r2SCAN run on BiCaF6 [R-3] finished: elastic stiffness constant C15 = -2.6 GPa
r2SCAN run on Sc7Sn [Fm-3m] finished: ⟨q_Bader⟩(Sn) = -2.40 e
r2SCAN run on Ag6Ga8Sn [R-3] finished: electron occupation of the 5s subshell per tin atom = 1.7, mean energy of the filled tin 5s states measured from the Fermi level = -6.63 eV, electron occupation of the 5p subshell per tin atom = 2.4, mean energy of the filled tin 5p states measured from the Fermi level = -3.15 eV
HSE06 run on BiInNi2O6 [R3] finished: magnitude of the largest Ni magnetic moment within atomic spheres = 1.70 Bohr magnetons
r2SCAN+rVV10 run on BiSe2 [C2/m] finished: hole density-of-states effective mass = 1.3 m_e, effective density of states in the valence band at 300 K = 3.8e+19 cm⁻³, splitting of the top two valence bands = 0.14 eV
r2SCAN+rVV10 run on KVS2 [C2/c] finished: conduction-band effective mass = 7.20 m_e
r2SCAN+U run on Sr2YFeO5 [Cmc21] finished: separation of the two highest valence bands in the VBM spin channel = 0.05 eV
r2SCAN run on Ga4HfRh [Cmcm] finished: Vzz(Hf) = 15.6 ×10²¹ V/m², ηQ(Hf) = 0.80, Hf quadrupolar coupling magnitude = 1269 MHz, highest ν_NQR(Hf) = 253 MHz, Vzz(Rh) = 5.04 ×10²¹ V/m², ηQ(Rh) = 0.49
r2SCAN run on Cu2MgSi2Y [P-3m1] finished: yttrium 4d density of states at the Fermi energy per eV per yttrium atom = 0.62, copper 3d density of states at the Fermi energy per eV per copper atom = 0.13, silicon 3p density of states at the Fermi energy per eV per silicon atom = 0.49
r2SCAN shifted to the HSE06 gap with spin–orbit coupling run on BiCa2NSr [P4/mmm] finished: refractive index at 589 nm (E ⊥ c) = 3.31, real part of the refractive index for E ∥ c at 589 nm = 3.42
r2SCAN run on AlTa3S6 [P63/mcm] finished: ε2^inter(3 eV) = 11, ε2^inter(5 eV) = 9.1
HSE06 run on Cm3Re2O10 [C2/m] finished: computed Eg = 1.18 eV
r2SCAN run on InPt7 [Fm-3m] finished: electron occupation of the 5d subshell per platinum atom = 9.0, mean energy of the filled platinum 5d states measured from the Fermi level = -3.30 eV, electron occupation of the 5s subshell per indium atom = 1.1, mean energy of the filled indium 5s states measured from the Fermi level = -7.16 eV, electron occupation of the 5p subshell per indium atom = 2.2, mean energy of the filled indium 5p states measured from the Fermi level = -4.99 eV
r2SCAN run on AgPd4Pt2 [R-3m] finished: ΔEf = -0.03 eV atom⁻¹
r2SCAN run on CuMgZr [I4mm] finished: electron occupation of the 4d subshell per zirconium atom = 3.4, mean energy of the filled zirconium 4d states measured from the Fermi level = -1.54 eV, electron occupation of the 3d subshell per copper atom = 9.7, mean energy of the filled copper 3d states measured from the Fermi level = -3.21 eV
HSE06 run on K4Np3S8 [R-3m] finished: computed Eg = 2.52 eV
r2SCAN run on NbNi4Zn [F-43m] finished: magnetic moment at the Ni site = 0.14 Bohr magnetons
r2SCAN run on O4ScTa [C2/c] finished: r2SCAN band gap before spin-orbit correction = 4.27 eV
r2SCAN run on CoFe14Mn [Cmmm] (remark: metallic, and in good metals electrons carry most of the heat) finished: ratio of bulk modulus to shear modulus = 2.25, speed of longitudinal sound waves = 5.88 km/s, shear-wave speed cs = 3.10 km/s, mean acoustic wave velocity = 3.47 km/s, Debye temperature θD = 453 K, glass limit of κ_lat = 1.3 W m⁻¹ K⁻¹
r2SCAN run on Hf3OZr6 [Cmc21] finished: ΔEf = -0.60 eV atom⁻¹
r2SCAN run on Ga4Ni [Im-3m] (remark: metallic, and in good metals electrons carry most of the heat) finished: ratio of bulk modulus to shear modulus = 2.16, speed of longitudinal sound waves = 4.70 km/s, shear-wave speed cs = 2.51 km/s, mean acoustic wave velocity = 2.81 km/s, Debye temperature θD = 326 K, glass limit of κ_lat = 0.82 W m⁻¹ K⁻¹
r2SCAN run on O4RuZn [P2/c] finished: ⟨q_Bader⟩(Zn) = 1.46 e, ⟨q_Bader⟩(Ru) = 2.24 e, ⟨q_Bader⟩(O) = -0.93 e
r2SCAN run on LaRhAuAl2 [P4/nmm] finished: width of the hyperbolic frequency range = 0.00 eV, average interband ε₂ between 800 and 2500 nm = 40
r2SCAN+rVV10 run on Bi4I [C2/m] finished: elastic stiffness constant C46 = -3.1 GPa
r2SCAN run on Mg14NiZn [Amm2] finished: ⟨q_Bader⟩(Ni) = -3.78 e, ⟨q_Bader⟩(Zn) = -2.75 e
r2SCAN+rVV10 run on PbSe2 [Pnnm] (remark: elastically unstable) finished: elastic stiffness constant C44 = -2.0 GPa, elastic stiffness constant C55 = 1.8 GPa, elastic stiffness constant C66 = 10.2 GPa
r2SCAN run on Ga4V2Zr3 [Pnma] finished: ΔEf = -0.56 eV atom⁻¹
r2SCAN run on InPd6Sb [P-6m2] finished: density of states at the Fermi energy including spin-orbit interaction = 0.35 per eV per atom
r2SCAN run on Bi2FeHf3Zr3 [P-62m] finished: net spin moment = 0.00 Bohr magnetons per atom
r2SCAN run on La6Ni2Al [Immm] finished: DOS at EF = 0.77 per eV per atom
r2SCAN run on AgCd2O6Pa [C2/m] finished: nearest-neighbour bond length d(Ag–O) = 2.00 Å, nearest-neighbour bond length d(Pa–O) = 2.00 Å, nearest-neighbour bond length d(Cd–O) = 2.13 Å
r2SCAN+rVV10 shifted to the HSE06 gap run on C10H4S4 [C2221] finished: direct-transition absorption onset at α = 1 × 10⁴ cm⁻¹ = 3.99 eV, computed blueshift of the absorption onset from the bandgap = 0.00 eV, direct-transition absorption onset at α = 10 × 10⁴ cm⁻¹ = 4.17 eV, linear absorption coefficient (direct transitions, 589 nm) = 0.00 per μm, maximum theoretical PV efficiency for a 0.5-micrometer-thick absorber (direct absorption only) = 0.0 %